First-principles data

Within PBEsol, a (11-20)-oriented surface of C1 Si3 (P3m1, #156) (10.1 Å thin film) is found to have a theoretical band gap Eg of 0.0 eV. Within RPBE, a Vac_N[0] center (next to 4 B) in Al1 B3 N4 (Amm2, #38) (48-atom host supercell) is found to have a net spin magnetic moment per cell of 0.999 μB and a maximum site-projected spin moment of 0.231 μB. Within MEAM (force field), a (110)-oriented surface of Co1 Fe4 (I4/m, #87) (13.5 Å thin film) is found to have a surface energy per unit area of 2.5 J m⁻². Within SevenNet-0 (machine-learned potential), GeZnSnO4 (Imma) is found to have a formation energy per atom of -1.3 eV atom⁻¹. A (0001) thin film of Mn3 Sn1 (roughly 8 Å in thickness, outermost Mn sites occupied by Fe) was studied in PBEsol, where its mean NN distance equals 2.488 angstrom, its thickness between the outermost atoms equals 6.770 angstrom and its minimum distance d_min from a substitution site to any atom in the rest of the slab equals 2.451 angstrom. A (100)-oriented surface of alpha-cadmium sulfate (Pmn21, #31) (9.9 Å thin film) was studied in HSE06, where its theoretical band gap Eg equals 4.6 eV. Within r2SCAN+rVV10, a sheet of Sb2SSeTe (R3m) (2 layers) (remark: doubtful) is found to have a CBM depth below vacuum of 4.5 eV. A (110)-oriented surface of chalcopyrite copper aluminum disulfide (3.7 Å thin film) was studied in LDA, where its theoretical band gap Eg equals 2.7 eV. Measurements on bulk CuAlS2 (chalcopyrite, I-42d) find a band gap of 3.49 eV (direct). Within PBE+D3(BJ), a 2D form of Bi2Te3 (bismuth telluride) (R-3m, #166) (2 ML) is found to have an energy of cleavage of 0.5 J m⁻². Within PBE, alpha-cobalt is found to have a net spin moment of 1.6 Bohr magnetons per atom. As measured, it has a saturation moment per atom of 1.7 μB (bulk). A (11-20)-oriented surface of 15R-zinc sulfide (R3m, #160) (5.7 Å thin film) was studied in PBEsol, where its surface energy per unit area equals 0.5 J m⁻². Within r²SCAN, a (10-10)-oriented surface of In (indium) (P63/mmc, #194) (5.7 Å thin film) (remark: doubtful: it includes the strain energy of another functional's geometry) is found to have a surface energy per unit area of 0.3 J m⁻². Measurements on In (I4/mmm) find a mean surface energy of 0.674 J/m² (high temperature, near melting point). Cs2TiPCl (P-6m2) was studied in SevenNet-0 (machine-learned potential), where its elastic modulus C44 equals 6.05 GPa, its VRH Poisson's ratio equals 0.352, its speed of sound (longitudinal, polycrystalline) equals 2.978 km/s, its isotropic aggregate VS equals 1.421 km/s and its Debye temperature from elastic constants equals 142.0 K. A Vac_W[0] center (site 1 of 4) in ordered WS1.75Se0.25 (P3m1, #156) (48-atom host supercell, chemical potentials taken from the elemental phases) was studied in PBE (remark: doubtful: it includes the strain energy of another functional's geometry), where its E_f equals 6.1 eV. S1 Se1 Sn1 (P21/m, #11) was studied in HSE03, where its theoretical minimum direct band gap equals 1.401 eV. Within SevenNet-l3i5 (machine-learned potential), Al3 Ga5 S4 Se2 Te2 (P1, #1) is found to have a Voigt–Reuss–Hill shear modulus of 12.32 GPa, a Hill-averaged Young's modulus of 32.18 GPa, a maximum phonon frequency at Γ (simulation cell) of 387.4 cm⁻¹, a mixing enthalpy with respect to Pm Al4TeSeS2 and Pm Ga4TeSeS2 of -24.65 meV atom⁻¹, a VRH Poisson's ratio of 0.306 and a speed of sound (longitudinal, polycrystalline) of 3.442 km/s. Within r²SCAN, an Au_Ru center in Nb1 Ru2 Ti1 (P4/mmm, #123) (site fraction 1/16) (remark: doubtful) is found to have a density of states N(E) averaged over approximately EF ± 0.4 eV of 0.699 states/eV per atom. Mg2 N4 Si1 Sn1 (I-4, #82) was studied in PBE, where its length of lattice vector a equals 4.742 angstrom and its cell length c equals 8.888 angstrom. A (110)-oriented surface of zincblende copper(I) chloride (F-43m, #216) (5.8 Å thin film) was studied in PBE (remark: doubtful: the cells may differ in a second way, such as a distortion that only some of them made, so their differences needn't come from the stated change), where its surface energy per unit area equals -0.1 J m⁻². Within PBEsol, a P_As[0] center (site 2 of 5) in As5 In6 P1 (P3m1, #156) (36-atom host supercell, chemical potentials taken from the elemental phases) (remark: doubtful: it includes the strain energy of another functional's geometry) is found to have an E_f of 0.0 eV. Within rev-vdW-DF2, the (010) surface of TaNb2C3 (Immm) (6.7 Å film) (remark: doubtful: it includes the strain energy of another functional's geometry) is found to have a surface energy per unit area of 1.9 J m⁻². Within LDA, a Vac_Sn[0] center (site 4 of 4) in ordered Si0.5Sn0.5 (P1, #1) (silicon-rich, 32 atoms/cell) is found to have an E_f of 1.3 eV. ScGe2SbTe5 (P3m1) was studied in LDA (remark: doubtful: it includes the strain energy of another functional's geometry), where its formation energy per atom equals -0.4 eV atom⁻¹. Within PBEsol, a Ge_P center in Ga4 N3 P1 (P3m1, #156) (site fraction 1/4) (remark: doubtful: it includes the strain energy of another functional's geometry) is found to have a ΔE_sub of 1.0 eV.